DFT results

We ran harmonic transition-state theory on rev-vdW-DF2 on SiBr2Cl* → SiBr2* + Cl* on the Si/Ti-terminated C54-TiSi2(131) surface (lattice parameters a < b < c) (remark: this method missed its lab check on barriers; a reactant or product has no intact minimum; further bonds break past the saddle) and found that its lg(k_fwd/s⁻¹) at 200 °C is 11.3, its lg(k_fwd/s⁻¹) at 300 °C is 11.5 and its lg(k_fwd/s⁻¹) at 400 °C is 11.7.

When MoF6* + H* → MoF5* + HF* on Si-terminated tetragonal MoSi2(112) is calculated with harmonic transition-state theory on RPBE//rev-vdW-DF2 (remark: a much lower path may exist; only an estimate, as no saddle converged; further bonds break past the saddle), the log10 of the forward reaction rate per site in s⁻¹ at unit coverages and 200 °C is -10.9, the log10 of the forward reaction rate per site in s⁻¹ at unit coverages and 300 °C is -6.5, the log10 of the forward reaction rate per site in s⁻¹ at unit coverages and 400 °C is -3.4 and the base-10 logarithm of the per-site reverse rate constant in s⁻¹ at 300 °C and unit coverages is 2.4.

When the reaction CHCHCCH* + O* → CHCCHC* + OH* on Ru(10-11) is calculated with harmonic transition-state theory on RPBE//rev-vdW-DF2, the log10 of the forward reaction rate per site in s⁻¹ at unit coverages and 200 °C is -0.7, the log10 of the forward reaction rate per site in s⁻¹ at unit coverages and 300 °C is 1.8, the log10 of the forward reaction rate per site in s⁻¹ at unit coverages and 400 °C is 3.5 and the base-10 logarithm of the per-site reverse rate constant in s⁻¹ at 300 °C and unit coverages is 3.9.

When the reaction Ti(NH2)Br2* → Ti(NH2)Br* + Br* on N/Ti-terminated TiN(100) is calculated with harmonic transition-state theory on RPBE//rev-vdW-DF2, the lg(k_fwd/s⁻¹) at 200 °C is 5.0, the lg(k_fwd/s⁻¹) at 300 °C is 6.3, the lg(k_fwd/s⁻¹) at 400 °C is 7.2 and the base-10 logarithm of the per-site reverse rate constant in s⁻¹ at 300 °C and unit coverages is 10.3.

We ran harmonic transition-state theory on rev-vdW-DF2 on N2H4* → 2 NH2* on Cl-precovered Rh(111) (6.0 Cl/nm²) (A = 1.01 nm²) (remark: this method missed its lab check on clean surfaces' barriers; the barrier may be too low, as DFT didn't follow the whole path) and found that its lg(k_fwd/s⁻¹) at 200 °C is 7.2, its lg(k_fwd/s⁻¹) at 300 °C is 8.5, its lg(k_fwd/s⁻¹) at 400 °C is 9.5 and its base-10 logarithm of the per-site reverse rate constant in s⁻¹ at 300 °C and unit coverages is 2.5.

We ran harmonic transition-state theory on optB88-vdW//rev-vdW-DF2 on the elementary step Sc(CH3)I2* → ScI2* + CH3* on Al3Sc(111) with mixed Al/Sc termination (remark: the same calculation in rev-vdW-DF2 missed its lab check on barriers) and found that its lg(k_fwd/s⁻¹) at 200 °C is 6.3, its lg(k_fwd/s⁻¹) at 300 °C is 7.4, its lg(k_fwd/s⁻¹) at 400 °C is 8.2 and its base-10 logarithm of the per-site reverse rate constant in s⁻¹ at 300 °C and unit coverages is 9.9.

We ran harmonic transition-state theory on optB88-vdW//rev-vdW-DF2 on the reaction Rh(Me-amd)(CO)* → Rh(CO)* + Me-amd* on Si-terminated MnP-type RhSi(011) (axes b < a < c) (Me-amd: N,N'-dimethylacetamidinate) (remark: the same calculation in rev-vdW-DF2 missed its lab check on barriers) and found that its lg(k_fwd/s⁻¹) at 200 °C is 8.0, its lg(k_fwd/s⁻¹) at 300 °C is 8.7, its lg(k_fwd/s⁻¹) at 400 °C is 9.3 and its base-10 logarithm of the per-site reverse rate constant in s⁻¹ at 300 °C and unit coverages is 8.8.

When the reaction of adsorbed Al(N(CH3)2)2 with adsorbed RhCl(CO)2 to give adsorbed Al(N(CH3)2)2Cl and Rh(CO)2 on the Al/Rh-terminated (110) surface of RhAl is calculated with harmonic transition-state theory on RPBE//rev-vdW-DF2, the log10 of the forward reaction rate per site in s⁻¹ at unit coverages and 200 °C is 13.0, the log10 of the forward reaction rate per site in s⁻¹ at unit coverages and 300 °C is 13.1, the log10 of the forward reaction rate per site in s⁻¹ at unit coverages and 400 °C is 13.1 and the base-10 logarithm of the per-site reverse rate constant in s⁻¹ at 300 °C and unit coverages is 4.9.

We ran harmonic transition-state theory on r2SCAN+rVV10//rev-vdW-DF2 on decomposition of adsorbed Mo(C2H5)Br3 to adsorbed MoBr3 and adsorbed C2H5 on the Mo(110) surface (remark: the same calculation in rev-vdW-DF2 missed its lab check on barriers; a lower path, on which other bonds change too, may exist; no saddle was found on the path; a reactant or product has no intact minimum; further bonds break past the saddle) and found that its lg(k_fwd/s⁻¹) at 200 °C is 8.5, its lg(k_fwd/s⁻¹) at 300 °C is 9.4 and its lg(k_fwd/s⁻¹) at 400 °C is 10.1.

We ran harmonic transition-state theory on RPBE//rev-vdW-DF2 on the NiF2* → NiF* + F* step on the Ni-terminated δ-Ni2Si(100) slab (axes b < a < c) (remark: a pose with a barely broken bond is lower; no saddle, as the path falls straight to the products) and found that its lg(k_fwd/s⁻¹) at 200 °C is 12.2, its lg(k_fwd/s⁻¹) at 300 °C is 12.2 and its lg(k_fwd/s⁻¹) at 400 °C is 12.3.

When N2* → 2 N* on Al/Co-terminated CoAl(110) is calculated with harmonic transition-state theory on RPBE//rev-vdW-DF2, the lg(k_fwd/s⁻¹) at 200 °C is -14.3, the lg(k_fwd/s⁻¹) at 300 °C is -9.7, the lg(k_fwd/s⁻¹) at 400 °C is -6.4, the base-10 logarithm of the per-site reverse rate constant in s⁻¹ at 300 °C and unit coverages is -7.7 and the log10 of the reactive sticking probability at 300 °C is -21.4.

We ran harmonic transition-state theory on rev-vdW-DF2 on the reaction Mo(CH3C(CH2)(CH3)N)((CH3)3CN)* → Mo((CH3)3CN)* + CH3C(CH2)(CH3)N* on Mo/N-terminated β-Mo2N(001) (remark: this method missed its lab check on barriers; the program warned about an electronic state) and found that its lg(k_fwd/s⁻¹) at 200 °C is -2.9, its lg(k_fwd/s⁻¹) at 300 °C is -0.2, its lg(k_fwd/s⁻¹) at 400 °C is 1.8 and its base-10 logarithm of the per-site reverse rate constant in s⁻¹ at 300 °C and unit coverages is 9.3.

We ran harmonic transition-state theory on optB88-vdW//rev-vdW-DF2 on the dissociation of adsorbed CH3C(CH3)NC into adsorbed CH3C(CH2)NC and H on the Ni/Si-terminated NiSi(111) surface (remark: the same calculation in rev-vdW-DF2 missed its lab check on barriers) and found that its lg(k_fwd/s⁻¹) at 200 °C is -1.7, its lg(k_fwd/s⁻¹) at 300 °C is 0.8 and its lg(k_fwd/s⁻¹) at 400 °C is 2.5.

When N–Si bond cleavage in adsorbed SiN, leaving N* and Si*, on IrAl(110) with mixed Al/Ir termination is calculated with harmonic transition-state theory on r2SCAN+rVV10//rev-vdW-DF2 (remark: the same calculation in rev-vdW-DF2 missed its lab check on barriers), the lg(k_fwd/s⁻¹) at 200 °C is 5.7, the lg(k_fwd/s⁻¹) at 300 °C is 7.0, the lg(k_fwd/s⁻¹) at 400 °C is 7.9 and the base-10 logarithm of the per-site reverse rate constant in s⁻¹ at 300 °C and unit coverages is 7.5.

We ran harmonic transition-state theory on rev-vdW-DF2 on SiCl2(a) → SiCl(a) + Cl(a) on the Ir(111) facet (remark: this method missed its lab check on barriers) and found that its lg(k_fwd/s⁻¹) at 200 °C is 10.9, its lg(k_fwd/s⁻¹) at 300 °C is 11.2, its lg(k_fwd/s⁻¹) at 400 °C is 11.5, its base-10 logarithm of the per-site reverse rate constant in s⁻¹ at 300 °C and unit coverages is 8.9 and its log10 of the reactive sticking probability at 300 °C is 0.0.

When the reaction CH3* + O* → CH2* + OH* on Co(0001) is calculated with harmonic transition-state theory on rev-vdW-DF2 (remark: this method missed its lab check on barriers), the log10 of the forward reaction rate per site in s⁻¹ at unit coverages and 200 °C is 0.8, the log10 of the forward reaction rate per site in s⁻¹ at unit coverages and 300 °C is 3.0, the log10 of the forward reaction rate per site in s⁻¹ at unit coverages and 400 °C is 4.5 and the base-10 logarithm of the per-site reverse rate constant in s⁻¹ at 300 °C and unit coverages is 6.1.

When CH2C(CH2)N* → CH2CN* + CH2* on Si-terminated CoSi2(111) is calculated with harmonic transition-state theory on r2SCAN+rVV10//rev-vdW-DF2 (remark: the same calculation in rev-vdW-DF2 missed its lab check on barriers), the lg(k_fwd/s⁻¹) at 200 °C is -3.9, the lg(k_fwd/s⁻¹) at 300 °C is -0.8, the lg(k_fwd/s⁻¹) at 400 °C is 1.4 and the base-10 logarithm of the per-site reverse rate constant in s⁻¹ at 300 °C and unit coverages is 4.0.

We ran harmonic transition-state theory on r2SCAN+rVV10//rev-vdW-DF2 on the reaction Cu(acac)2* → Cu(acac)* + acac* on Al-terminated θ-CuAl2(001) precovered with 5.5 C2H5 per nm² (1.83 nm² cell, acac: acetylacetonate) (remark: the same calculation in rev-vdW-DF2 missed its lab check on clean surfaces' barriers; the surface itself rearranges; it may split as it lands; the layer rearranges into a higher form than its reference, and a lower one may exist; getting through the layer probably has a higher barrier; may be too fast, as any rise to the separated fragments isn't counted) and found that its lg(k_fwd/s⁻¹) at 200 °C is 8.2, its lg(k_fwd/s⁻¹) at 300 °C is 8.4 and its lg(k_fwd/s⁻¹) at 400 °C is 8.6.

When dissociation of adsorbed SiH2Cl2 into SiHCl2* and H* on Si-terminated Mo3Si(110) is calculated with harmonic transition-state theory on RPBE//rev-vdW-DF2, the lg(k_fwd/s⁻¹) at 200 °C is 10.7, the lg(k_fwd/s⁻¹) at 300 °C is 11.2, the lg(k_fwd/s⁻¹) at 400 °C is 11.6 and the log10 of the reactive sticking probability at 300 °C is -0.1.

When the reaction Ta(N(CH3)2)3(NH3)* → Ta(N(CH3)2)3(NH2)* + H* on N-terminated ε-TaN(10-11) is calculated with harmonic transition-state theory on r2SCAN+rVV10//rev-vdW-DF2 (remark: the same calculation in rev-vdW-DF2 missed its lab check on barriers), the lg(k_fwd/s⁻¹) at 200 °C is 10.1, the lg(k_fwd/s⁻¹) at 300 °C is 10.6, the lg(k_fwd/s⁻¹) at 400 °C is 11.0 and the base-10 logarithm of the per-site reverse rate constant in s⁻¹ at 300 °C and unit coverages is -5.8.

We ran harmonic transition-state theory on rev-vdW-DF2 on dissociation of adsorbed SiH3CH3 into SiH2CH3* and H* on Si-terminated NbSi2(10-12) (remark: this method missed its lab check on barriers) and found that its lg(k_fwd/s⁻¹) at 200 °C is 13.0, its lg(k_fwd/s⁻¹) at 300 °C is 13.1, its lg(k_fwd/s⁻¹) at 400 °C is 13.1, its base-10 logarithm of the per-site reverse rate constant in s⁻¹ at 300 °C and unit coverages is 7.0 and its log10 of the reactive sticking probability at 300 °C is 0.0.

We ran harmonic transition-state theory on RPBE//rev-vdW-DF2 on CHCCHO(a) → CHCCH(a) + O(a) on the Cu(111) facet and found that its lg(k_fwd/s⁻¹) at 200 °C is -6.9, its lg(k_fwd/s⁻¹) at 300 °C is -3.4, its lg(k_fwd/s⁻¹) at 400 °C is -0.9, its base-10 logarithm of the per-site reverse rate constant in s⁻¹ at 300 °C and unit coverages is 5.0 and its log10 of the reactive sticking probability at 300 °C is -15.9.

When adsorbed Si3H8 + adsorbed Cl → adsorbed SiH3SiH2SiH2 + adsorbed HCl on Si-terminated NiSi2(111) is calculated with harmonic transition-state theory on r2SCAN+rVV10//rev-vdW-DF2 (remark: the same calculation in rev-vdW-DF2 missed its lab check on barriers), the log10 of the forward reaction rate per site in s⁻¹ at unit coverages and 200 °C is -3.1, the log10 of the forward reaction rate per site in s⁻¹ at unit coverages and 300 °C is -0.4, the log10 of the forward reaction rate per site in s⁻¹ at unit coverages and 400 °C is 1.6 and the base-10 logarithm of the per-site reverse rate constant in s⁻¹ at 300 °C and unit coverages is 4.7.

When the elementary step CH3NC(CH3)N* → CH3CNCH3* + N* on the Ru/Si-terminated (110) surface of RuSi in the CsCl structure type is calculated with harmonic transition-state theory on RPBE//rev-vdW-DF2, the lg(k_fwd/s⁻¹) at 200 °C is 6.6, the lg(k_fwd/s⁻¹) at 300 °C is 7.5, the lg(k_fwd/s⁻¹) at 400 °C is 8.2 and the base-10 logarithm of the per-site reverse rate constant in s⁻¹ at 300 °C and unit coverages is 8.8.

We ran harmonic transition-state theory on rev-vdW-DF2 on Zn(C2H5)_ads + H_ads → Zn_ads + C2H6_ads on the (110) surface of tungsten (remark: this method missed its lab check on barriers; a lower path, on which other bonds change too, may exist) and found that its log10 of the forward reaction rate per site in s⁻¹ at unit coverages and 200 °C is -2.3, its log10 of the forward reaction rate per site in s⁻¹ at unit coverages and 300 °C is 0.4, its log10 of the forward reaction rate per site in s⁻¹ at unit coverages and 400 °C is 2.3 and its base-10 logarithm of the per-site reverse rate constant in s⁻¹ at 300 °C and unit coverages is 1.2.

When Zn(C2H5)_ads + H_ads → Zn_ads + C2H6_ads on the (111) surface of nickel is calculated with harmonic transition-state theory on rev-vdW-DF2 (remark: this method missed its lab check on barriers), the log10 of the forward reaction rate per site in s⁻¹ at unit coverages and 200 °C is -1.6, the log10 of the forward reaction rate per site in s⁻¹ at unit coverages and 300 °C is 1.0, the log10 of the forward reaction rate per site in s⁻¹ at unit coverages and 400 °C is 2.8 and the base-10 logarithm of the per-site reverse rate constant in s⁻¹ at 300 °C and unit coverages is 0.4.

When CH3N(CH)CH3* → N(CH3)2* + CH* on Al-terminated Al3Ti(110) is calculated with harmonic transition-state theory on rev-vdW-DF2 (remark: this method missed its lab check on barriers), the lg(k_fwd/s⁻¹) at 200 °C is 7.9, the lg(k_fwd/s⁻¹) at 300 °C is 8.9, the lg(k_fwd/s⁻¹) at 400 °C is 9.6 and the base-10 logarithm of the per-site reverse rate constant in s⁻¹ at 300 °C and unit coverages is 0.8.